First-principles data

| Crystal | Space group | Method | Plasma frequency [eV] | Rms Fermi velocity [×10⁵ m/s] | Resistivity times mean free path [×10⁻¹⁶ Ω m²] | Lowest plasma frequency [eV] | Highest plasma frequency [eV] | Resistivity times mean free path along best axis [×10⁻¹⁶ Ω m²] |
|---|---|---|---|---|---|---|---|---|
| La2Cu3Ga2 | C2/m, monoclinic | r²SCAN | 3.27 | 3.35 | 17.3 | 2.42 | 3.95 | 13.3 |
| SmNi2P2 | I4/mmm, tetragonal | r²SCAN | 4.36 | 5.58 | 14.7 | 4.14 | 4.77 | 12.1 |